OH-terminated α-cristobalite SiO₂(101) with 4.9 single Si-OH groups per nm², band of the O-H stretch of hydrogen-bonded OH bonded to Al and Si (one mode per cell) at the reacting site after the step Al-O-H* + HfCl4 → Al-O-HfCl3* + HCl (earlier: AlMe3 monomer binds at O-H and loses Me as CH4, then H2O replaces the grafted group's Me with OH, releasing CH4 (twice)), supercell cross-section 1.6 nm²
functional: rev-vdW-DF2
remark: such values missed their lab check in r2SCAN+rVV10; the product may have lower forms
ω_harm: 2975 cm⁻¹

Ru(0001) (clean), band of the symmetric Ru-O stretch of OH bonded to three Ru (one mode per cell) at the reacting site after the step H2O → OH* + H* (H2O dissociates at a bond to H), supercell cross-section 1.0 nm²
functional: DFT-PBEsol
remark: such values missed their lab check in r2SCAN+rVV10; the product may have lower forms
ω_harm: 453 cm⁻¹

hydroxylated monoclinic ZrO2(001), with 7.5 bridging OH per nm², band of the symmetric Mo-O stretch of O bonded to Mo and two Zr (mixed with the skeletal bend at Zr bonded to seven O; skeletal bend at Zr bonded to six O; one mode per cell) at the reacting site after the step O-H* + MoO2Cl2 → O-MoO2Cl* + HCl, 1.1 nm² cell
functional: r²SCAN+rVV10
remark: such values missed their lab check in r2SCAN+rVV10; the product may have lower forms; less sure, as it couples to atoms that were held
ω_harm: 640 cm⁻¹
harmonic vibrational frequency upon H-to-D isotopic substitution: 651 cm⁻¹

β-Si₃N₄(0001) (NH₂: 6.0 nm⁻², NH: 6.0 nm⁻²), band of the Si-N stretch of NH2 bonded to Si (mixed with the motion of the slab's own bonds; 4 modes per cell) at the reacting site after the step Mo(CO)6 → Mo(CO)5* + CO, supercell cross-section 1.5 nm²
functional: r²SCAN+rVV10
remark: such values missed their lab check in r2SCAN+rVV10; the product may have lower forms
harmonic vibrational frequency (intensity-weighted average): 849 cm⁻¹
harmonic vibrational frequency upon H-to-D isotopic substitution: 808 cm⁻¹

hydroxylated α-Al₂O₃(0001) with a bridging OH density of 15.3 nm⁻², band of the symmetric Mo-O stretch of O bonded to two Al and Mo (mixed with the skeletal bend at Al bonded to six O; bend of OH bonded to two Al; one mode per cell) at the reacting site before the step O-H* + (O)2MoF4* → (O)3MoF3* + HF (earlier: MoF6 binds at O-H and loses F as HF, then the grafted group loses F as HF to another O-H), supercell cross-section 1.4 nm²
functional: r²SCAN+rVV10
remark: such values missed their lab check in r2SCAN+rVV10
ω_harm: 817 cm⁻¹

Si₀.₅Ge₀.₅(100) with OH at each dimer's Si site and H at its Ge site, arranged on alternate sides of the dimer row, band of the O-H stretch of OH bonded to Si (3 modes per cell) at the reacting site before the step O-H* + SiMe3(NMe2) → O-SiMe3* + HNMe2, supercell cross-section 1.2 nm²
functional: r²SCAN+rVV10
remark: one random arrangement of the alloy
harmonic vibrational frequency (intensity-weighted average): 3800 cm⁻¹
fundamental frequency in the Morse oscillator model: 3611 cm⁻¹
harmonic vibrational frequency upon H-to-D isotopic substitution: 2767 cm⁻¹

AlN (aluminum nitride), O_N–B_Al center, charge -1, C1 but nearly Cs symmetry, local vibrational mode: the only one, in a phonon gap
functional: DFT-r2SCAN
remark: its lab check passed, but had no case like this
harmonic vibrational wavenumber: 603 cm⁻¹
harmonic wavenumber ν̃ after ¹¹B → ¹⁰B isotope substitution of the defect boron atom: 607 cm⁻¹

a-InGaZnO₄ surface at a coverage of 6.9 OH/nm², band of the O-H stretch of hydrogen-bonded OH bonded to Ga and In (one mode per cell) at the reacting site after the step O-H* + O-AlCl2* → (O)2AlCl* + HCl (earlier: AlCl3 monomer binds at O-H and loses Cl as HCl), supercell cross-section 1.2 nm²
functional: r²SCAN+rVV10
remark: such values missed their lab check in r2SCAN+rVV10; one small patch, and a learned potential made the glass; other bonds also changed, which the equation doesn't show; the product may have lower forms
ω_harm: 2956 cm⁻¹
harmonic vibrational frequency upon H-to-D isotopic substitution: 2161 cm⁻¹

pristine Si(001)(2×1), band of the Si-Si stretch of SiH bonded to two Cl and Si (mixed with the symmetric Si-Cl stretch of Cl bonded to Si; motion of the slab's own bonds; one mode per cell) at the reacting site after the step SiH2Cl2(g) → SiHCl2* + H* (at the two atoms of one dimer (bare Si and bare Si)), supercell cross-section 2.4 nm²
functional: DFT-PBEsol
remark: the product may have lower forms
ω_harm: 437 cm⁻¹

hydroxylated monoclinic HfO₂(001) slab carrying 7.6 bridging OH groups per square nanometer, band of the bend of OH bonded to two Hf (the highest in wavenumber of 3 such; 4 modes per cell), supercell cross-section 1.1 nm²
functional: DFT-PBEsol
remark: such values missed their lab check in r2SCAN+rVV10
harmonic vibrational frequency (intensity-weighted average): 1127 cm⁻¹

bare Ir(111), band of the symmetric C-H stretch of CH3 bonded to C (the lower in wavenumber of 2 such; one mode per cell) at the reacting site before the step ZnEt* → Zn* + Et* (earlier: ZnEt2 dissociates at its bond to Et), 1.0 nm² cell
functional: rev-vdW-DF2
remark: such values missed their lab check in r2SCAN+rVV10
ω_harm: 2868 cm⁻¹

GaN (gallium nitride), In_Ga–B_Ga center, charge +1, C1 symmetry, local vibrational mode: the 3rd highest of 9, mostly of atoms other than the defect's B
functional: DFT-r2SCAN
harmonic vibrational wavenumber: 812 cm⁻¹
harmonic wavenumber ν̃ after ¹¹B → ¹⁰B isotope substitution of the defect boron atom: 815 cm⁻¹

A-type La₂O₃, Sr_La–N_O center, charge +3, at a 4-fold site of O, C1 but nearly Cs symmetry, local vibrational mode: the 3rd highest of 3, mostly of atoms other than the defect's N
functional: PBEsol at r²SCAN's lattice
remark: its lab check passed, but had no case like this
harmonic vibrational wavenumber: 638 cm⁻¹

Ge(100)-(2×1), with one H on each dimer atom, band of the rock of CH3 bonded to C (mixed with the rock of CH2 bonded to C and N; the 2nd highest in wavenumber of 3 such; one mode per cell) at the reacting site after the step Ge-H* + Hf(NEtMe)4 → Ge-Hf(NEtMe)3* + HNEtMe, 1.3 nm² cell
functional: r²SCAN+rVV10
remark: the product may have lower forms
ω_harm: 791 cm⁻¹
harmonic vibrational frequency upon H-to-D isotopic substitution: 586 cm⁻¹

4H-SiC(0001) surface with each topmost Si atom terminated by one OH group, gain peak (mostly the O-H stretch of weakly hydrogen-bonded OH bonded to Si) in the infrared difference spectrum (after less before, reacting groups only, field normal to the surface, 20 cm-1 line width) of the step O-H* + HfCl4 → O-HfCl3* + HCl, supercell cross-section 1.0 nm²
functional: r²SCAN+rVV10
remark: an idealized termination; the product may have lower forms
ω_harm: 3673 cm⁻¹